DFT results

Compound  System  Theory  Remark  E<sub>vac</sub> − E<sub>CBM</sub> [eV]
Sb<sub>2</sub>S<sub>3</sub>  two-dimensional (2D) nanosheet  PBE0@PBE  -  4.73
Mo<sub>2</sub>S<sub>2</sub>SeTe  two-dimensional (2D) nanosheet  HSE06  doubtful  3.41